r²SCAN run on ordered Hf0.5Zr0.5O2 (I-4m2) finished: hydrostatic piezoelectric coefficient = 0.0 pC/N, largest piezoelectric shear coefficient = 2.4 pC/N, largest coupling of a shear thickness vibration = 0.1 %
r2SCAN with independent particles and HSE06's gap, at 589 nm run on O6 Sn1 Sr1 Ti2 (R3m) finished: birefringence at 589 nm, if that lies below the direct gap = 0.173, refractive index at 589 nm, if that lies below the direct gap = 2.51
r²SCAN run on InAlTe3 (P61) finished: formation energy = -0.49 eV per atom
r²SCAN run on Nb2 Ta1 (I4/mmm) finished: formation energy = 0.00 eV per atom
PBEsol run on S5 Sc4 Tb1 (I4/m) finished: energy to lift an f electron into the empty bands, in the Hubbard-I limit = 2.9 eV
r2SCAN+rVV10 run on C3 La2 (C2/m) finished: density = 6.20 g/cm³, cohesive energy = 6.62 eV/atom, states at Fermi level = 0.438 per eV per atom [measured: C3 La2 (I-43d): density 6.08 g/cm³]
r²SCAN run on Cd1 F3 Rb1 (I4/mcm) finished: volume = 17.1 Å³ per atom
PBEsol run on Si1 Te1 Zr1 (P4/nmm) finished: phonon-limited resistivity at 300 K along the best direction = 16.42 μΩ cm, ratio of the highest to the lowest resistivity by direction = 4.31, phonon-limited resistivity at 77 K by Ziman's formula = 2.63 μΩ cm, rise of the phonon-limited resistivity with temperature at 300 K = 0.388 % per K, Drude lifetime of the electrons at 300 K = 49.1 fs, plasma energy in PBEsol = 2.12 eV
HSE06 run on O5 Sb4 (Imm2) finished: theoretical band gap = 3.10 eV
PBEsol with the coupling to phonons run on Pa1 Pt3 (P6_3/mmc) finished: Sommerfeld coefficient γ = 5.76 mJ/(mol K²)
r2SCAN+rVV10 run on O2 Si1 (P2_1/c) finished: net magnetic moment = 0.00 μB per atom
Boltzmann equation in r2SCAN+rVV10 run on antiperovskite Sr3GeO (Pnma) finished: mean lattice thermal conductivity at 300 K by the Boltzmann equation in r2SCAN = 1.97 W/(m K), lattice thermal conductivity in its worst direction at 300 K by the Boltzmann equation in r2SCAN = 1.88 W/(m K), ratio of the best direction's lattice thermal conductivity to the worst's at 300 K by the Boltzmann equation in r2SCAN = 1.10